Computed values

wurtzite AlN in P63mc, Pd on Al's site, charge -2, spin 1/2, about Cs symmetry, nucleus: Al with 4 N at 1.82 to 1.91 Å, 3.11 Å from the atom with the most spin, mean of 2 alike / HSE06 / quadrupole coupling eQVzz/h of ²⁷Al: -5.52 MHz / field-gradient asymmetry η: 0.17 / net spin on the atom (in its Voronoi cell): 0.007 electrons / net d spin on the atom (in its PAW sphere): 0.002 electrons
α-Al₂O₃ in #167, vanadium-on-Al substitution, charge 0, spin 1, about C3 symmetry, nucleus: Al with 6 O at 1.85 to 1.97 Å, 3.52 Å from the atom with the most spin, mean of 6 alike / r2SCAN on HSE06 geometries / quadrupole coupling eQVzz/h of ²⁷Al: 2.14 MHz / net spin on the atom (in its Voronoi cell): 0.002 electrons